The band of the C-C stretch of CH3 bonded to C (mixed with the rock of CH3 bonded to C; the higher in wavenumber of 2 such; 3 modes per cell) at the reacting site after the step O-H* + Hf(OiPr)4 → O-Hf(OiPr)3* + iPrOH on α-cristobalite SiO2(101) surface with 4.9 single silanol groups per nm² (1.6 nm² cell) was studied in rev-vdW-DF2 (remark: such values missed their lab check in r2SCAN+rVV10; the product may have lower forms), where its harmonic wavenumber (intensity-weighted mean) equals 1124 cm-1.